Computed values

r2SCAN on HSE06 geometries gives a substitutional titanium dopant in Si (charge -1, spin 1/2, about D2d symmetry, nucleus: Si with 3 Si at 2.33 to 2.34 Å and 1 Ti at 2.50 Å, 2.5 Å from the atom with the most spin, mean of 4 alike) (remark: sensitive to the k-mesh; the isotropic part lacks core polarization) an isotropic ²⁹Si hyperfine coupling a of 25.9 MHz and an axial ²⁹Si hyperfine coupling b (A∥ = a + 2b) of 1.44 MHz.